Calculated properties

formula & symmetry & case & theory & strain normal to the (001) plane [%] \\
\hline
tetragonal B5 C1 Sm1 & #99 & -0.5% biaxial strain in the (001) plane & DFT (PBEsol) & 0.072 \\
RuCuAl$_{4}$ & P4/mmm & +1.5% biaxial strain in the (001) plane & DFT (r2SCAN) & -1.409 \\
Mg$_{2}$Mo$_{4}$NiRh$_{5}$ & I4/mmm & +1% biaxial strain in the (001) plane & DFT (r2SCAN) & -1.073 \\
ordered Mo$_{0.5}$W$_{0.5}$Si$_{2}$ & P4/nmm & +1% biaxial strain in the (001) plane & DFT (r2SCAN) & -0.322 \\
CoAg$_{6}$Al & P4/mmm & +2.25% biaxial strain in the (001) plane & DFT (PBEsol) & -3.268 \\
Pr$_{2}$Zr$_{2}$O$_{5}$S$_{2}$ & I4/mmm & -3% biaxial strain in the (001) plane & DFT (PBEsol) & 3.039 \\
Cs2NiBrCl5 & I4mm & -1.2% biaxial strain in the (001) plane & hybrid DFT (HSE06) & 1.260 \\
AgHg$_{2}$GaTe$_{4}$ & I-42m & -1.5% biaxial strain in the (001) plane & DFT (r2SCAN) & 1.998 \\
D023 MnPd$_{3}$ & - & -1.5% biaxial strain in the (001) plane & DFT (r2SCAN) & 2.171 \\
Nb$_{5}$V$_{2}$ & I4/mmm & -3.6% biaxial strain in the (001) plane & DFT (r2SCAN) & 4.105 \\
ordered Hf$_{0.5}$Zr$_{0.5}$O$_{2}$ & I4$_{1}$/a & -0.5% biaxial strain in the (001) plane & DFT (PBEsol) & 0.219 \\
PtPd$_{3}$Ni$_{4}$ & I4/mmm & -1.5% biaxial strain in the (001) plane & DFT (PBEsol) & 2.020 \\
MoNi$_{5}$Al$_{4}$ & P4/mmm & +0.5% biaxial strain in the (001) plane & DFT (r2SCAN) & -0.714 \\
ScNbMnFe & P4$_{2}$/mmc & +3% biaxial strain in the (001) plane & DFT (PBEsol) & -1.889 \\
Ta2MnCuPt12 & I4/mmm & +1% biaxial strain in the (001) plane & DFT (PBEsol) & -1.200 \\
VCoGe$_{2}$ & P4/nmm & +0.5% biaxial strain in the (001) plane & DFT (r2SCAN) & -0.385 \\